Simulation summary

formula, symmetry, system, theory, remark, result, measured
SrBiO3, "P21/c, No. 14", -, r²SCAN+SOC, "The undoped crystal's own electrons and holes change the coefficient by 10 μV/K or more up to 10¹⁸ per cm³ at 600 K and up to 10¹⁹ at 900 K, and the second set's often at heavier doping and lower temperature too. Those values, of which some even have their sign reversed, hang on the gap, and on giving electrons and holes the same relaxation time. r2SCAN usually makes a gap too narrow. HSE06 gives these bands a gap of 1.06 eV", number density of carriers of each sign without doping at 600 K 2.5e+17 cm⁻³; number density of carriers of each sign without doping at 900 K 3.6e+18 cm⁻³, -
BiMg2InO6, "R3, No. 146", -, DFT (r2SCAN), signs depend on the cell's orientation, piezoelectric charge coefficient d11 -1.1 pC/N; piezoelectric charge coefficient d14 0.3 pC/N; piezoelectric charge coefficient d15 -1.1 pC/N; piezoelectric charge coefficient d22 -0.9 pC/N; piezoelectric charge coefficient d31 0.3 pC/N; piezoelectric charge coefficient d33 3.2 pC/N, -
Mn2Hf3S8, C2/m, -, DFT (r2SCAN), -, root-mean-square displacement of Mn along one axis at 298 K 0.109 angstrom; root-mean-square displacement of Hf along one axis at 298 K 0.094 angstrom; root-mean-square displacement of S along one axis at 298 K 0.097 angstrom, -
spinel MnFe2O4, Fd-3m, at 300 K, r²SCAN+U, -, κ_lat 17 W/m·K; kL (no isotope scattering) 18 W/m·K; lattice thermal conductivity κL for 100 nm grains 8.1 W/m·K; thermal diffusivity of the lattice 6.0 mm²/s; ρc_v 2.93 MJ/(m³ K); heat-capacity-weighted anharmonic phonon linewidth as a percentage of frequency 1.9, -
FeCO3 (iron carbonate), "C2/c, No. 15", at 300 K, r²SCAN+U, -, κ_lat 7.3 W/m·K; kL (no isotope scattering) 7.4 W/m·K; lattice thermal conductivity κL for 100 nm grains 6.0 W/m·K; thermal diffusivity of the lattice 2.8 mm²/s; ρc_v 2.65 MJ/(m³ K); heat-capacity-weighted anharmonic phonon linewidth as a percentage of frequency 1.6, "FeCO3 (siderite, R-3c): thermal conductivity 3 W/(m K) (298 K, average of literature measurements, mostly 20-35 C)"
CaAl2O(BO3)2, "R-3c, No. 167", valence-band holes, r²SCAN+SOC, "The holes are so heavy that they may hop rather than move in bands, which the calculation assumes", thermoelectric power (TEP) at 900 K with doping of 1e+18 per cubic centimetre 865 μV/K; thermoelectric power (TEP) at 900 K with doping of 1e+19 per cubic centimetre 667 μV/K; thermoelectric power (TEP) at 900 K with doping of 1e+20 per cubic centimetre 468 μV/K; thermoelectric power (TEP) at 900 K with doping of 1e+21 per cubic centimetre 268 μV/K, -
MgCoSnO4, Imma, at 600 K, r²SCAN+U, -, force from third-order IFCs as % of that from second-order IFCs at classical thermal displacements 22; percentage contribution of four-phonon processes to the scattering of heat-carrying phonons 8; off-diagonal contribution to lattice thermal conductivity in percent 6, -
Ag2CdGeTe2Se2, "C2, No. 5", -, r²SCAN+rVV10, -, constant-volume specific heat capacity at 298 K 0.237 J/(g K), -
Sr2Pd3O8, "R-3m, No. 166", at 300 K, DFT (r2SCAN), -, κ_lat 19 W/m·K; kL (no isotope scattering) 20 W/m·K; lattice thermal conductivity κL for 100 nm grains 10 W/m·K; thermal diffusivity of the lattice 8.5 mm²/s; ρc_v 2.26 MJ/(m³ K); heat-capacity-weighted anharmonic phonon linewidth as a percentage of frequency 0.69, -
InB5O8(OH)2, C2, electrons, HSE06+SOC, -, thermoelectric power (TEP) at 600 K with doping of 1e+18 per cubic centimetre -621 μV/K; thermoelectric power (TEP) at 600 K with doping of 1e+19 per cubic centimetre -423 μV/K; thermoelectric power (TEP) at 600 K with doping of 1e+20 per cubic centimetre -232 μV/K; thermoelectric power (TEP) at 600 K with doping of 1e+21 per cubic centimetre -76 μV/K, -
BaP3, C2/m, at 600 K, DFT (r2SCAN), -, median phonon mean free path for heat conduction 16 nm; median vg of heat-carrying phonons 2.3 km/s; median lifetime of heat-carrying phonons 6.1 ps, -
Ba3Pt4Al4, "Cmcm, No. 63", -, DFT (r2SCAN), -, root-mean-square displacement of Ba along one axis at 298 K 0.145 angstrom; root-mean-square displacement of Pt along one axis at 298 K 0.117 angstrom; root-mean-square displacement of Al along one axis at 298 K 0.113 angstrom, -